Relaxed structures from a DFT study of these cases:
- Sc in place of one W atom in the top plane of the W(110) surface
- Sc in place of one W atom 2.2 Å below the W(110) surface
- Sc in place of one W atom 4.4 Å below the W(110) surface

They can include metastable forms, forms that only their symmetry keeps from distorting, and reference structures, such as a clean host or a free molecule. Many lattices were held, and may come from another functional. Learned potentials proposed many of the starting structures, and made any amorphous part.

A slab (1 Sc and 47 W atoms), relaxed in rev-vdW-DF2 with the first 16 atoms held:
48
Lattice="7.7703 0 0 -2.5901 7.3259 0 0 0 24.7" pbc="T T F"
W 0 0 5.5
W 2.59 0.916 5.5
W 5.18 1.831 5.5
W 0 2.747 5.5
W 2.59 3.663 5.5
W 5.18 4.579 5.5
W 0 5.494 5.5
W 2.59 6.41 5.5
W 3.885 0 7.743
W 6.475 0.916 7.743
W 1.295 1.831 7.743
W 3.885 2.747 7.743
W -1.295 3.663 7.743
W 1.295 4.579 7.743
W 3.885 5.494 7.743
W -1.295 6.41 7.743
W 0.001 -0.001 9.991
W 2.59 0.916 9.987
W 5.18 1.832 9.984
W 0 2.747 9.994
W 2.591 3.663 9.984
W 5.18 4.579 9.987
W -0.001 5.495 9.991
W 2.59 6.41 9.994
W 3.884 0.003 12.225
W 6.48 0.912 12.231
W 1.298 1.831 12.225
W 3.885 2.747 12.231
W 6.472 3.663 12.225
W 1.29 4.582 12.231
W 3.886 5.492 12.225
W -1.295 6.41 12.224
W 2.578 0.898 14.503
W 5.175 1.835 14.459
W 0 2.747 14.469
W 2.596 3.659 14.459
W 5.192 4.596 14.503
W -0.003 5.496 14.477
W 2.59 6.41 14.469
W -2.587 7.324 14.477
W 3.972 0.038 16.632
W 6.494 0.902 16.624
W 1.302 1.926 16.632
W 6.468 3.568 16.632
W 1.276 4.592 16.624
W 3.798 5.456 16.632
W 3.885 2.747 16.664
Sc -1.295 6.41 17.027

A slab (1 Sc and 47 W atoms), relaxed in rev-vdW-DF2 with the first 16 atoms held:
48
Lattice="7.7703 0 0 -2.5901 7.3259 0 0 0 24.7" pbc="T T F"
W 0 0 5.5
W 2.59 0.916 5.5
W 5.18 1.831 5.5
W 0 2.747 5.5
W 2.59 3.663 5.5
W 5.18 4.579 5.5
W 0 5.494 5.5
W 2.59 6.41 5.5
W 3.885 0 7.743
W 6.475 0.916 7.743
W 1.295 1.831 7.743
W 3.885 2.747 7.743
W -1.295 3.663 7.743
W 1.295 4.579 7.743
W 3.885 5.494 7.743
W -1.295 6.41 7.743
W 0.001 0.003 9.987
W 2.59 0.916 9.989
W 5.179 1.828 9.987
W -0.002 2.748 9.996
W 2.587 3.661 9.987
W 5.18 4.579 9.985
W 0.003 5.496 9.987
W 2.592 6.409 9.996
W 3.88 0.004 12.22
W 6.475 0.916 12.23
W 1.301 1.828 12.22
W 3.885 2.747 12.232
W -1.28 3.653 12.204
W 1.295 4.579 12.23
W 3.871 5.505 12.204
W -1.295 6.41 12.231
W 0.007 0.031 14.487
W 2.59 0.915 14.491
W 5.173 1.8 14.487
W 0.004 2.744 14.498
W 2.563 3.646 14.487
Sc 5.18 4.578 14.479
W 0.027 5.511 14.487
W 2.587 6.412 14.498
W 3.894 2.759 16.641
W -1.304 6.397 16.641
W 3.873 0.008 16.689
W 6.475 0.915 16.665
W 1.307 1.823 16.689
W -1.243 3.626 16.706
W 1.295 4.578 16.665
W 3.833 5.531 16.706

A slab (1 Sc and 47 W atoms), relaxed in rev-vdW-DF2 with the first 16 atoms held:
48
Lattice="7.7703 0 0 -2.5901 7.3259 0 0 0 24.7" pbc="T T F"
W 0 0 5.5
W 2.59 0.916 5.5
W 5.18 1.831 5.5
W 0 2.747 5.5
W 2.59 3.663 5.5
W 5.18 4.579 5.5
W 0 5.494 5.5
W 2.59 6.41 5.5
W 3.885 0 7.743
W 6.475 0.916 7.743
W 1.295 1.831 7.743
W 3.885 2.747 7.743
W -1.295 3.663 7.743
W 1.295 4.579 7.743
W 3.885 5.494 7.743
W -1.295 6.41 7.743
W 7.751 0.014 9.965
W 2.585 0.908 10.003
W 5.173 1.837 9.982
W 0 2.747 9.993
W 2.597 3.658 9.982
W 5.186 4.586 10.003
W 0.02 5.48 9.965
W 2.59 6.41 9.993
W 3.914 0.017 12.232
W 6.471 0.918 12.233
W 1.302 1.865 12.232
W 3.885 2.747 12.233
W 6.468 3.629 12.232
W 1.299 4.575 12.233
W 3.856 5.476 12.232
Sc -1.295 6.41 12.235
W 7.754 0.011 14.517
W 2.59 0.915 14.485
W 5.175 1.835 14.501
W 0 2.747 14.492
W 2.596 3.659 14.501
W 5.181 4.579 14.485
W 0.016 5.482 14.517
W 2.59 6.41 14.492
W 6.486 0.907 16.656
W 1.295 1.831 16.663
W 3.886 2.746 16.66
W -1.293 3.661 16.663
W 1.285 4.585 16.656
W 3.885 5.494 16.663
W -1.295 6.409 16.667
W 1.297 7.324 16.663
